Formula; Space group; System; Theory; Density of states within about 0.4 eV of the Fermi level [states/eV per atom]
NaCl-type SnSb; -; neutral antimony antisite on the tin site (SbSn), periodic cell with 32 atoms; DFT (LDA); 0.479
Hf3Ge2; P4/mbm; -; DFT-PBE; 0.627